First-principles data

- Ga6ZrMg (P4/mmm), Cd atom occupying a Ga lattice site (Cd_Ga) (site 2 of 2), 1/24 substitution: WC (remark: doubtful: it includes the strain energy of another functional's geometry) substitution energy E_sub 0.3 eV